Calculated properties

When an ordered alloy with lead at a site fraction x = 1/16 on the germanium sublattice of germanium (#227) (neutral Ge15Pb cell of symmetry F-43m) is calculated with r²SCAN, the average lattice constant a (per host unit cell) is 5.765 angstrom and the volume change per Pb atom relative to the pure host is 16.6 Å³.

When an ordered alloy with indium at a site fraction x = 1/6 on the gallium sublattice of gallium nitride (#186) (wurtzite structure, neutral Ga5InN6 cell of symmetry P31m) is calculated with RPBE, the average lattice constant a (per host unit cell) is 3.306 angstrom and the average lattice parameter c referred to the host unit cell is 5.368 angstrom.